{"formula": "hexagonal ordered W0.5Mo0.5N", "sg": "P63/mmc, #194", "xc": "PBE", "density [g/cm³]": 12.50, "mean distance to the nearest neighbour [Å]": 2.170, "lattice constant a [Å]": 2.866, "lattice constant c [Å]": 11.49, "mean distance from the W site to its 6 nearest neighbours [Å]": 2.147}
{"formula": "hexagonal intermetallic Ru3Al2", "sg": "P-6m2, #187", "xc": "r²SCAN", "density [g/cm³]": 7.690, "mean distance to the nearest neighbour [Å]": 2.413, "lattice constant a [Å]": 4.216, "lattice constant c [Å]": 5.011, "mean distance from the Al site to its first shell of neighbours [Å]": 2.593}
{"formula": "hexagonal C1 Li2 Se3", "sg": "P63/mcm, #193", "xc": "PBE", "density [g/cm³]": 3.792, "mean distance to the nearest neighbour [Å]": 2.177, "lattice constant a [Å]": 6.168, "lattice constant c [Å]": 6.985, "mean distance from the Se site to its first shell of neighbours [Å]": 1.881}
{"formula": "tetragonal F1 S2 Sb1", "sg": "P42/mmc, #131", "xc": "PBEsol", "density [g/cm³]": 3.075, "mean distance to the nearest neighbour [Å]": 2.391, "lattice constant a [Å]": 4.721, "lattice constant c [Å]": 9.928, "mean distance from the S site to its 2 nearest neighbours [Å]": 2.421}
{"formula": "Ag5CdAl2", "sg": "Pmm2", "xc": "PBEsol", "density [g/cm³]": 8.799, "mean distance to the nearest neighbour [Å]": 2.804, "lattice constant a [Å]": 4.616, "lattice constant b [Å]": 5.825, "lattice constant c [Å]": 4.953, "mean distance from the Al site to its 12 nearest neighbours [Å]": 2.864}
{"formula": "monoclinic Ca1 O6 Sr2 Te1", "sg": "C2/m, #12", "xc": "PBEsol", "density [g/cm³]": 5.278, "mean distance to the nearest neighbour [Å]": 2.076, "lattice constant a [Å]": 9.963, "lattice constant b [Å]": 5.773, "lattice constant c [Å]": 5.847, "β of the conventional cell [°]": 124.8}
{"formula": "FeO", "sg": "P42/mmc", "experiment": "FeO (Fm-3m): density = 5900 kg/m³ (293 K)", "xc": "PBE", "remark": "not the ground state", "density [g/cm³]": 5.839, "mean distance to the nearest neighbour [Å]": 1.914, "lattice constant a [Å]": 2.794, "lattice constant c [Å]": 5.236, "mean distance from the Fe site to its 4 nearest neighbours [Å]": 1.914}
{"formula": "orthorhombic Ge1 Mg1 O2", "sg": "Amm2, #38", "xc": "rev-vdW-DF2", "density [g/cm³]": 4.530, "mean distance to the nearest neighbour [Å]": 2.001, "lattice constant a [Å]": 3.027, "lattice constant b [Å]": 3.100, "lattice constant c [Å]": 10.07, "mean distance from the Ge site to its 5 nearest neighbours [Å]": 2.149}
{"formula": "hexagonal tantalum vanadium carbide (TaVC2)", "sg": "P63mc, #186", "xc": "LDA", "density [g/cm³]": 9.072, "mean distance to the nearest neighbour [Å]": 1.973, "lattice constant a [Å]": 3.510, "lattice constant c [Å]": 8.779, "mean distance from the V site to its 4 nearest neighbours [Å]": 2.002}
{"formula": "rocksalt SnS", "sg": "Fm-3m, #225", "experiment": "a = 5.8 Å (NaCl type, 298 K); SnS (orthorhombic, Pnma): density = 5.08 g/cm³", "xc": "PBEsol", "density [g/cm³]": 5.307, "mean distance to the nearest neighbour [Å]": 2.868, "lattice constant a [Å]": 5.736, "mean distance from the Sn site to its 6 nearest neighbours [Å]": 2.868}
{"formula": "Ga3N2Sb", "sg": "P63mc", "xc": "PBEsol", "density [g/cm³]": 6.200, "mean distance to the nearest neighbour [Å]": 2.077, "lattice constant a [Å]": 3.156, "lattice constant c [Å]": 22.29, "mean distance from the Sb site to its 4 nearest neighbours [Å]": 3.047}
{"formula": "NaHfAl4", "sg": "Pm", "xc": "PBEsol", "density [g/cm³]": 4.572, "mean distance to the nearest neighbour [Å]": 2.819, "lattice constant a [Å]": 5.096, "lattice constant b [Å]": 2.934, "lattice constant c [Å]": 7.696, "β of the conventional cell [°]": 102.5}
{"formula": "hexagonal As1 Se2 Te2 Y1", "sg": "P-6m2, #187", "xc": "PBE+D3(BJ)", "density [g/cm³]": 5.928, "mean distance to the nearest neighbour [Å]": 2.870, "lattice constant a [Å]": 4.025, "lattice constant c [Å]": 11.52, "mean distance from the As site to its 6 nearest neighbours [Å]": 2.899}
{"formula": "orthorhombic Br1 Cl1 Cu1", "sg": "Imm2, #44", "xc": "rev-vdW-DF2", "density [g/cm³]": 3.841, "mean distance to the nearest neighbour [Å]": 2.311, "lattice constant a [Å]": 3.363, "lattice constant b [Å]": 3.866, "lattice constant c [Å]": 11.89, "mean distance from the Cu site to its 4 nearest neighbours [Å]": 2.333}
{"formula": "A15 Mo3Si", "experiment": "density = 8.97 g/cm³ (cubic, theoretical density), a = 4.892 Å (A15)", "xc": "r²SCAN", "density [g/cm³]": 9.001, "mean distance to the nearest neighbour [Å]": 2.515, "lattice constant a [Å]": 4.885, "mean distance from the Mo site to its 14 nearest neighbours [Å]": 2.839}
{"formula": "orthorhombic ordered Ta0.5Nb0.5Bi", "sg": "Imm2, #44", "xc": "PBEsol", "density [g/cm³]": 12.85, "mean distance to the nearest neighbour [Å]": 2.850, "lattice constant a [Å]": 3.772, "lattice constant b [Å]": 3.832, "lattice constant c [Å]": 12.37, "mean distance from the Bi site to its 6 nearest neighbours [Å]": 2.856}